First-principles data

With r2SCAN+rVV10, we obtain for Ruddlesden-Popper Sr₃Fe₂O₆ (remark: not the ground state) a volume of 13.6 Å³ per atom.
With HSE, we obtain for the (101̄0) PbSnS₂ surface (space group P3̄m1) (4.7-Å-thick slab) a theoretical smallest direct gap of 1.264 eV.
With r2SCAN+rVV10, we obtain for Hf2O (space group Pnnm) a volume of 15.1 Å³ per atom.
With PET-MAD-S 1.6 (machine-learned potential), we obtain for the point defect P_Te in Cu₂ZnSnSe₃Te (space group Cm) (site fraction 1/4) a substitution energy of 0.43 eV.
Calculations on the (100) Cd₂SeTe surface (space group P4/nmm) (8.3-Å-thick slab) with GGA-PBEsol yield an electron affinity of 3.87 eV.
Calculations on Sr₂Ag₃Au₃Ga₈ (space group Immm) with r²SCAN (remark: doubtful: it includes the strain energy of another functional's geometry) yield an energy of formation of -0.33 eV per atom.
Calculations on O substituting for N (next to 3 Hf and 3 Sc) in Sc5Hf3N8 (space group R-3m) (1 in 16) with MACE-MPA-0 (machine-learned potential) yield a substitution energy of -1.70 eV.
With HSEsol, we obtain for La2Pd4Zn3In (space group P-4m2) a density of states within about 0.4 eV of the Fermi level of 0.505 states/eV per atom.
With vdW-DF3-opt2, we obtain for Ta₅Rh₄Pd (space group P4/mmm) a density of states within about 0.2 eV of the Fermi level of 0.754 states/eV per atom.
With MACE-MPA-0 (machine-learned potential), we obtain for the (112̄0) Sr₂IrZn surface (space group R3m) (15.1-Å-thick slab) a surface energy of 0.61 J/m².
With GGA-PBEsol, we obtain for Y₂Rh₂In (space group Immm) an elastic Debye temperature of 256.3 K.
With GGA-PBEsol, we obtain for the (112̄0) Sc₄C₂SSe surface (space group P6̄m2) (3.4-Å-thick slab) a surface energy of 1.30 J/m².
With HLE17, we obtain for the (100) surface of MnFeHfSi2 (space group I-4m2) (3.7 Å film) a density of states within about 0.2 eV of the Fermi level of 0.973 states/eV per atom, a spin polarisation near the Fermi level of -37.26 % and a largest spin moment on one atom of 3.404 μB.
With r²SCAN, we obtain for Ta₁₂AgIr₁₄ (space group Fmm2) a lattice constant a of 11.83 Å, a lattice constant b of 12.07 Å and a lattice constant c of 11.99 Å.
With HSEsol+SOC, we obtain for the (112̄0) SrNiH₆ surface (space group R3̄m) (9.3-Å-thick slab) an electron affinity of 3.24 eV.
With AM05, we obtain for the neutral point defect Inᵢ in MgCdIn₄O₈ (space group R3m) (28-site supercell, all Δμ = 0 relative to the elemental phases) (remark: doubtful: it includes the strain energy of another functional's geometry) a defect formation energy of 3.97 eV.
With r2SCAN+SOC, we obtain for the (101̄0) Pd₆SnSb₂ surface (space group P6̄2m) (6.4-Å-thick slab) a density of states within about 0.2 eV of the Fermi level of 0.497 states/eV per atom.
With HSE, we obtain for a (100) film of Sr₂IrO₃ (approximately 7 Å thick, indexed in the ordered unit cell, with Co on the outermost Ir sites) a density of states within about 0.2 eV of the Fermi level of 0.112 states/eV per atom, a spin polarisation near the Fermi level of 33.87 % and a largest spin moment on one atom of 2.233 μB.
Calculations on MoMnF₅ (space group C2/c) with PBE0 yield a theoretical widest gap near the Fermi level of 4.233 eV, a theoretical gap between filled and empty levels of 4.233 eV and a largest spin moment on one atom of 4.637 μB.
Calculations on the (110) RuCuAl₂ surface (space group Fm3̄m) (4.2-Å-thick slab) with GGA-PBEsol yield a surface energy of 1.73 J/m².
Calculations on the point defect Ge_Al in NbIrCuAl (space group F4̄3m) (site fraction 1/8) with r²SCAN yield a substitution energy of 1.60 eV.
Calculations on Ta₃Pd₂ (space group I4/mmm) with LDA yield a density of states within about 0.4 eV of the Fermi level of 0.735 states/eV per atom.
With WC, we obtain for the (100) RhPt₃ surface (space group I4/mmm) (5.8-Å-thick slab) a work function of 5.58 eV.
With HSE12, we obtain for the point defect Hf_Zr (next to 6 Te) in a sheet of Zr₂SeTe₃ (site fraction 1/12) a theoretical widest gap near the Fermi level of 0.395 eV and a theoretical gap between filled and empty levels of 0.395 eV.